DFT results

Q: What does HSE12s give for BaCuGa2 (R-3m)?
A: The average DOS within approximately ±0.2 eV of the Fermi level is 0.596 states/eV per atom and the mean Fermi velocity ⟨vF⟩ is 5.153 10⁵ m/s.

Task: estimate the DFT (PBEsol) result for W2MoNi (P4/mmm).
Answer: average DOS within approximately ±0.2 eV of the Fermi level 0.808 states/eV per atom, mean Fermi velocity ⟨vF⟩ 5.304 10⁵ m/s, GH 87.25 GPa, polycrystalline Young's modulus (Hill) 237.4 GPa, stiffness matrix element C11 334.6 GPa and stiffness matrix element C12 262.1 GPa

Task: estimate the LDA (VWN) result for Ti3WAl2 (P-3m1).
Answer: average DOS within approximately ±0.2 eV of the Fermi level 0.440 states/eV per atom

Q: What does MS2 give for Nb2Fe (P-3m1)?
A: The average DOS within approximately ±0.2 eV of the Fermi level is 0.488 states/eV per atom.

Q: What does vdW-DF-cx give for 1T-NbSe2 (P-3m1) (-0.75% uniaxial strain along [1-100])?
A: The average DOS within approximately ±0.2 eV of the Fermi level is 0.586 states/eV per atom, the mean Fermi velocity ⟨vF⟩ is 4.742 10⁵ m/s, the E_strained − E_unstrained is 0.420 meV atom⁻¹ and the uniaxial stress (tension positive) is -0.941 GPa.

Task: estimate the DFT (r2SCAN) result for La2MgZnN (P4/mmm).
Answer: average DOS within approximately ±0.2 eV of the Fermi level 0.677 states/eV per atom

Task: estimate the DFT (r2SCAN) result for HfAg5 (P4/mmm).
Answer: average DOS within approximately ±0.2 eV of the Fermi level 0.518 states/eV per atom

Task: estimate the optB88-vdW result for Y2LaGaN (P4/mmm).
Answer: average DOS within approximately ±0.2 eV of the Fermi level 0.416 states/eV per atom

Task: estimate the DFT (r2SCAN) result for CSi3 (Pmn2_1).
Answer: average DOS within approximately ±0.2 eV of the Fermi level 0.079 states/eV per atom

Task: estimate the rVV10 result for 1T-molybdenum(IV) telluride (P-3m1) (using the VTe2 cell parameters).
Answer: average DOS within approximately ±0.2 eV of the Fermi level 0.654 states/eV per atom and mean Fermi velocity ⟨vF⟩ 2.311 10⁵ m/s

Task: estimate the mBEEF result for SrAg2P4 (I4/mmm) (using the SrPd2P4 cell parameters).
Answer: average DOS within approximately ±0.2 eV of the Fermi level 0.333 states/eV per atom

Task: estimate the rSCAN result for Cu2Au (Immm).
Answer: average DOS within approximately ±0.2 eV of the Fermi level 0.264 states/eV per atom and mean Fermi velocity ⟨vF⟩ 10.43 10⁵ m/s

Q: What does SCAN+rVV10 give for D019 Fe3Sn (P63/mmc) (+2.4% biaxial strain in the (0001) plane, other dimensions held)?
A: The average DOS within approximately ±0.2 eV of the Fermi level is 0.603 states/eV per atom, the spin polarisation near the Fermi level is -35.87 %, the largest single-site spin moment (m_max) is 2.741 μ_B, the E_strained − E_unstrained is 17.11 meV atom⁻¹ and the average in-plane stress (tensile positive) is 6.354 GPa.
Measurements on unstrained Fe3Sn (D0_19, P63/mmc) find an ordered moment of 2.27 μB (for Fe, 77 K).

Task: estimate the hybrid DFT (HSE06) result for Rh3ZnGa2 (P4/mmm).
Answer: average DOS within approximately ±0.2 eV of the Fermi level 0.170 states/eV per atom, GH 97.09 GPa, polycrystalline Young's modulus (Hill) 251.5 GPa, stiffness matrix element C11 326.2 GPa, stiffness matrix element C12 151.7 GPa and stiffness matrix element C13 142.4 GPa

Task: estimate the PBEsol+SOC result for BaMnAs (P4/nmm).
Answer: average DOS within approximately ±0.2 eV of the Fermi level 0.652 states/eV per atom, largest single-site spin moment (m_max) 1.900 μ_B and maximum absolute m_orb over all atomic sites 0.027 μ_B

Task: estimate the OFR2 result for TiTa5 (C2/m).
Answer: average DOS within approximately ±0.2 eV of the Fermi level 1.478 states/eV per atom

Task: estimate the r2SCAN+SOC result for SrPbCu2As2 (P-3m1).
Answer: average DOS within approximately ±0.2 eV of the Fermi level 0.216 states/eV per atom

Q: What does DFT (PBEsol) give for Tl2PBi (I-42d)?
A: The average DOS within approximately ±0.2 eV of the Fermi level is 0.139 states/eV per atom, the GH is 13.83 GPa, the polycrystalline Young's modulus (Hill) is 37.24 GPa, the stiffness matrix element C11 is 52.40 GPa, the stiffness matrix element C12 is 34.82 GPa and the stiffness matrix element C13 is 34.15 GPa.

Q: What does WC give for MgPt2In (P4/mmm) (on the lattice of MgNi2In)?
A: The average DOS within approximately ±0.2 eV of the Fermi level is 0.385 states/eV per atom and the mean Fermi velocity ⟨vF⟩ is 7.743 10⁵ m/s.

Task: estimate the optB88-vdW result for BaCaLa2Ir (P4/mmm).
Answer: average DOS within approximately ±0.2 eV of the Fermi level 0.906 states/eV per atom, GH 20.53 GPa, polycrystalline Young's modulus (Hill) 53.66 GPa, stiffness matrix element C11 94.26 GPa, stiffness matrix element C12 33.64 GPa and stiffness matrix element C13 22.76 GPa

Task: estimate the DFT (PBEsol) result for SrCaLa2Rh (P4/mmm).
Answer: average DOS within approximately ±0.2 eV of the Fermi level 1.024 states/eV per atom, GH 17.09 GPa, polycrystalline Young's modulus (Hill) 44.09 GPa, stiffness matrix element C11 71.57 GPa, stiffness matrix element C12 23.48 GPa and stiffness matrix element C13 18.66 GPa

Task: estimate the DFT (r2SCAN) result for Pd2P (Fm-3m).
Answer: average DOS within approximately ±0.2 eV of the Fermi level 0.638 states/eV per atom, mean Fermi velocity ⟨vF⟩ 6.165 10⁵ m/s, Drude plasma energy ħω_p averaged over directions 6.779 eV and orientation-averaged ρλ product 7.221 10⁻¹⁶ Ω m²

Task: estimate the DFT (PBEsol) result for Cd2Ag3 (Immm).
Answer: average DOS within approximately ±0.2 eV of the Fermi level 0.261 states/eV per atom

Q: What does MS2 give for Tl2MoCl6 (Fm-3m)?
A: The average DOS within approximately ±0.2 eV of the Fermi level is 0.635 states/eV per atom, the spin polarisation near the Fermi level is 100 % and the largest single-site spin moment (m_max) is 1.764 μ_B.